Calculated properties

| formula | space group | case | theory | result |
|---|---|---|---|---|
| LaYSeS | Cm | - | PBEsol | calculated energy gap 0.0 eV |
| Be₃Mg₂CdSe₆ | C2 | - | PBEsol | formation energy -0.8 eV atom⁻¹ |
| B₄N₂PAs | R3m | +1.6% axial strain in the [112̄0] direction | r²SCAN | min. optical phonon freq. at Γ (imag. as negative) 159.8 cm-1 |
| MgPtSi | P4/nmm | - | PBEsol | min. optical phonon freq. at Γ (imag. as negative) 38.01 cm-1 |